Computed values

formula; symmetry; method; result; experimental value
tetragonal ZnTiN2; I41/amd; r2SCAN; "volumetric mass density 5.96 g/cm³; energy relative to competing phases 134 meV per atom; cohesive energy Ec 4.86 eV atom⁻¹"; -
rhombohedral Ba2FeZrO6; R-3m; r2SCAN+U; "volumetric mass density 6.34 g/cm³; energy relative to competing phases 43 meV per atom"; -
monoclinic Fe5GeTe2; Cm; r2SCAN+rVV10; "volumetric mass density 7.04 g/cm³; energy relative to competing phases 80 meV per atom; cohesive energy Ec 4.23 eV atom⁻¹; electronic DOS g(EF) 0.32 per eV per atom"; -
fergusonite-type EuNbO4; -; r2SCAN; "volumetric mass density 6.69 g/cm³; energy relative to competing phases -91 meV per atom; cohesive energy Ec 6.49 eV atom⁻¹"; -
tetragonal Li2ZnGeSe4; I-4; r2SCAN+rVV10; "volumetric mass density 4.23 g/cm³; energy relative to competing phases -20 meV per atom; cohesive energy Ec 3.37 eV atom⁻¹"; Li2ZnGeSe4 (monoclinic, Pc): density 4.193 g/cm³ (calculated from X-ray cell)
CuCr2O4(SO4)2; P21/c; r2SCAN; "volumetric mass density 3.67 g/cm³; energy relative to competing phases 80 meV per atom; cohesive energy Ec 4.45 eV atom⁻¹"; -
monoclinic KTl5S3; Cm; r2SCAN+rVV10; "volumetric mass density 7.28 g/cm³; energy relative to competing phases 3 meV per atom; cohesive energy Ec 3.00 eV atom⁻¹"; -
monoclinic FeOCl; Cm; r2SCAN+U; "volumetric mass density 3.48 g/cm³; energy relative to competing phases 28 meV per atom"; FeOCl (Pmmn): density 3.606 g/cm³ (single crystal, X-ray density)
tetragonal CaRe2Si2; I4/mmm; r2SCAN; "volumetric mass density 9.01 g/cm³; cohesive energy Ec 5.64 eV atom⁻¹; electronic DOS g(EF) 0.57 per eV per atom"; -
Hf3TiGe2; P42/mmc; r2SCAN; "volumetric mass density 10.88 g/cm³; energy relative to competing phases 56 meV per atom; cohesive energy Ec 5.97 eV atom⁻¹; electronic DOS g(EF) 0.43 per eV per atom"; -
trigonal SnSeS; P3m1; r2SCAN; "volumetric mass density 4.88 g/cm³; energy relative to competing phases 14 meV per atom; cohesive energy Ec 3.36 eV atom⁻¹"; -
orthorhombic LiW3Se3; Pmna; r2SCAN; "volumetric mass density 8.49 g/cm³; energy relative to competing phases 125 meV per atom; cohesive energy Ec 5.24 eV atom⁻¹"; -